Within rev-vdW-DF2, the band of the torsion of CH3 bonded to N (the lower in wavenumber of 2 such; 4 modes per cell) at the reacting site after the step Hf(NMe2)4 → Hf(NMe2)3* + NMe2* on pristine Ru(0001) (cell area 1.0 nm²) (remark: not checked against measurements; the product may have lower forms) is found to have an IR intensity per cell from the dynamic dipole normal to the surface of 0.4 km/mol.
The band of the Si-N stretch of NH2 bonded to Si (2 modes per cell) at the reacting site after the step N-H* + Si(nPr)Cl3 → N-Si(nPr)Cl2* + HCl on (0001)-oriented β-Si3N4 with 6.0 NH2 and 6.0 NH surface species per nm² (cell area 1.5 nm²) was studied in r2SCAN+rVV10 (remark: not checked against measurements; the product may have lower forms), where its IR intensity per cell from the dynamic dipole normal to the surface equals 30 km/mol.
The band of the bend of OH bonded to Si (mixed with the Si-O stretch of OH bonded to Si; motion of the slab's own bonds; the 4th highest in wavenumber of 6 such; one mode per cell) at the reacting site before the step Si-O-H* + HfCl4 → Si-O-HfCl3* + HCl (earlier: SiCl4 binds at O-H and loses Cl as HCl, then H2O replaces the grafted group's Cl with OH, releasing HCl (three times)) on hydroxylated α-cristobalite SiO2(101) (single silanols, 4.9 OH/nm²) (cell area 1.6 nm²) was studied in DFT (PBEsol) (remark: not checked against measurements; rough, from few k-points), where its in-plane infrared intensity Ix + Iy per cell equals 42 km/mol.
Within DFT (PBEsol), the band of the symmetric Mo-O stretch of O bonded to Mo and Rh (one mode per cell) at the reacting site before the step MoO2Cl* → MoO2* + Cl* (earlier: MoO2Cl2 dissociates at its bond to Cl) on bare Rh(111) (1.0 nm² cell) (remark: not checked against measurements) is found to have an IR intensity per cell from the dynamic dipole normal to the surface of 0.9 km/mol.
Within r2SCAN+rVV10, the band of the Ge-H stretch of GeH2 bonded to Ge (the lower in wavenumber of 2 such; one mode per cell) at the reacting site after the step Ge2H6(g) → Ge2H5* + H* (at the two atoms of one dimer (bare Si and bare Ge)) on clean Si(001)-(2×1) surface (cell area 2.4 nm²) (remark: not checked against measurements; the product may have lower forms) is found to have an IR intensity per cell from the dynamic dipole normal to the surface of 6.1 km/mol.
Within rev-vdW-DF2, the band of the symmetric Mo-F stretch of F bonded to Mo (one mode per cell) at the reacting site before the step O-MoF5* + H2O → O-MoF4(OH)* + HF (earlier: MoF6 binds at O-H and loses F as HF) on (-111) facet of monoclinic HfO2 hydroxylated to 2.3 terminal and 2.3 bridging OH sites per nm² (cell area 1.3 nm²) (remark: not checked against measurements; other bonds also changed, which the equation doesn't show) is found to have an IR intensity per cell from the dynamic dipole normal to the surface of 53 km/mol.
Within rev-vdW-DF2, the band of the antisymmetric deformation of CH3 bonded to Mo and Si (the higher in wavenumber of 2 such; 2 modes per cell) at the reacting site before the step F* + SiMe3* → SiMe3F (earlier: SiMe3F dissociates at its bond to F) on pristine Mo(110) (cell area 1.1 nm²) (remark: not checked against measurements) is found to have an IR intensity per cell from the dynamic dipole normal to the surface of 0.2 km/mol.
Within rev-vdW-DF2, the band of the Ga-O stretch of O bonded to Ga and Si (mixed with the Si-O stretch of O bonded to Ga and Si; 2 modes per cell) at the reacting site after the step O-H* + O-SiH3* → (O)2SiH2* + H2 (earlier: SiH3(NiPr2) binds at O-H and loses NiPr2 as HNiPr2) on amorphous InGaZnO4 surface carrying 6.9 × 10¹⁴ OH/cm² (cell area 1.2 nm²) (remark: not checked against measurements; one small patch, and a learned potential made the glass; the product may have lower forms) is found to have an IR intensity per cell from the dynamic dipole normal to the surface of 16 km/mol.